{"compound": "amorphous Ga-Zn oxide (Ga:Zn = 1:5)", "system": "Zn atom (bonded to 4 O; 1.87 Å from the defect) at an O vacancy (charge +2; the missing O was bonded to 4 Zn; nearest metals Zn at 1.9 Å, Zn at 2.0 Å, Zn at 2.3 Å, Zn at 2.4 Å and Ga at 2.9 Å)", "method": "LAK on r2SCAN geometries", "remark": "such values missed their lab check; a learned potential made the glass", "⁶⁷Zn quadrupole coupling C_Q (eQV_zz/h) [MHz]": -29.2}
{"compound": "a-Ga-Zn-O (cation ratio Ga:Zn = 1:1)", "system": "Zn atom (bonded to 4 O at 1.89 to 1.99 Å), sample 3, generated by quenching, no defect introduced", "method": "HSE06 on r2SCAN geometries", "remark": "such values missed their lab check; a learned potential made the glass", "⁶⁷Zn quadrupole coupling C_Q (eQV_zz/h) [MHz]": -10.7}
{"compound": "amorphous In-Zn oxide (In:Zn = 1:2)", "system": "Zn atom (bonded to 4 O; 2.87 Å from the defect) at interstitial H (charge +1; as a hydroxyl; nearest metals Zn at 2.5 Å, Zn at 2.6 Å, Zn at 2.6 Å, Zn at 2.7 Å and Zn at 2.9 Å)", "method": "HSE06 on r2SCAN geometries", "remark": "such values missed their lab check; a learned potential made the glass", "⁶⁷Zn quadrupole coupling C_Q (eQV_zz/h) [MHz]": -21.3}